DFT results

According to HSE06, Te on Si's site next to interstitial O in diamond cubic Si (Fd-3m) (charge +1, spin 1/2, about Cs symmetry, nucleus: Si with 4 Si at 2.35 to 2.36 Å, 5.75 Å from the atom with the most spin, mean of 2 alike, the lower in isotropic coupling's size of 2 such) (remark: probably depends on the cell's size; the isotropic part lacks core polarization) has a ²⁹Si isotropic hyperfine coupling constant of -19.1 MHz and an A_dip(²⁹Si) (A∥ = A_iso + 2A_dip) of -0.55 MHz. According to DD-PBE0 on HSE06 geometries, interstitial Ir in beta-Si3N4 (P63/m) (charge +2, spin 1/2, about Ci symmetry, nucleus: Si with 4 N at 1.70 to 1.78 Å, 2.84 Å from the atom with the most spin, mean of 2 alike) (remark: the isotropic part lacks core polarization) has a ²⁹Si isotropic hyperfine coupling constant of 2.69 MHz and an A_dip(²⁹Si) (A∥ = A_iso + 2A_dip) of -0.56 MHz. According to r2SCAN on HSE06 geometries, the fluorine interstitial complexed with a boron substitutional on silicon (Fᵢ–B_Si) in 4H-SiC (4H polytype, charge -1, spin 1/2, on the quasi-cubic site of Si, about C1 symmetry, nucleus: Si with 4 C at 1.83 to 1.91 Å, 1.83 Å from the atom with the most spin) (remark: this charge is never the stable one; the isotropic part lacks core polarization) has a ²⁹Si isotropic hyperfine coupling constant of -25.8 MHz and an A_dip(²⁹Si) (A∥ = A_iso + 2A_dip) of -0.95 MHz. According to DD-PBE0 on HSE06 geometries, antisite nitrogen on the oxygen sublattice complexed with antisite nitrogen on the oxygen sublattice (NO–NO) in sinoite (Si₂N₂O) (charge -1, spin 1/2, about Cs symmetry, nucleus: Si with 4 N at 1.70 to 1.73 Å, 1.7 Å from the atom with the most spin, mean of 2 alike) (remark: this charge is never the stable one; the isotropic part lacks core polarization) has a ²⁹Si isotropic hyperfine coupling constant of 34.8 MHz and an A_dip(²⁹Si) (A∥ = A_iso + 2A_dip) of -0.82 MHz. According to DD-PBE0 on HSE06 geometries, Ge on Hf's site in HfSiO4 (I41/amd) (charge +1, spin 1/2, about C1 symmetry, nucleus: Si with 4 O at 1.57 to 1.67 Å, 1.67 Å from the atom with the most spin) (remark: the isotropic part lacks core polarization) has a ²⁹Si isotropic hyperfine coupling constant of 27.4 MHz and an A_dip(²⁹Si) (A∥ = A_iso + 2A_dip) of -0.73 MHz. According to DD-PBE0 on HSE06 geometries, Al on Si's site next to Ga on Si's site in α-quartz SiO2 (P3221) (charge -1, spin 1/2, about C1 symmetry, nucleus: Si with 4 O at 1.58 to 1.62 Å, 3.91 Å from the atom with the most spin) (remark: the isotropic part lacks core polarization) has a ²⁹Si isotropic hyperfine coupling constant of 0.60 MHz and an A_dip(²⁹Si) (A∥ = A_iso + 2A_dip) of -0.28 MHz. At the PBEsol on HSE06 geometries level, interstitial vanadium (V, which isn't a vacancy) in zinc-blende SiGe (F-43m) (an ordered alloy, charge 0, spin 1/2, about C3v symmetry, nucleus: Si with 4 Ge at 2.40 Å, 8.21 Å from the atom with the most spin, mean of 6 alike) (remark: the ground state is unsure; the isotropic part lacks core polarization) shows a ²⁹Si isotropic hyperfine coupling constant of 2.49 MHz and an A_dip(²⁹Si) (A∥ = A_iso + 2A_dip) of 0.08 MHz.